According to r2SCAN, S interstitial at the asymmetric Σ75 (3 -4 0)/(2 -11 10) grain boundary in bcc Mo (52.2°) (93 sites prescreened with a machine-learned potential, this one at rank 67 from the most stable, 0.67 solute atoms per square nanometre) (remark: not checked against measurements) has an impurity segregation energy from the most stable site in the molybdenum bulk (negative if the impurity is bound) of -0.27 eV.